Within ωB97M-V//r2SCAN+rVV10, AlMe2Cl adsorbed on GaN(0001), with H on three in four of the top Ga atoms (associative (non-dissociative) adsorption at 0.95 nm⁻²) (remark: not checked against measurements; the slab has an unscreened polarization field; counts from the monomer, though the vapour can be largely dimers; a bond of the surface opens) is found to have an adsorption energy (negative if bound) of -1.91 eV. Within RPBE + harmonic transition-state theory on rescaled r2SCAN geometries and vibrations, interstitial B (B_i) diffusion in tungsten disilicide (I4/mmm, #139) (along the slowest direction, in the (001) plane) (remark: not checked against measurements; most of the impurity would be trapped at vacancies, so a measured diffusivity would be lower) is found to have a log10 of the diffusivity in m²/s (100 °C) of -33.9, a log10 of the diffusivity in m²/s (400 °C) of -21.5, a log10 of the diffusivity in m²/s (800 °C) of -15.8, an activation energy of diffusion (Arrhenius slope at 400 °C) of 2.05 eV and a log10 of the diffusion prefactor D0 in m²/s (400 °C) of -6.2.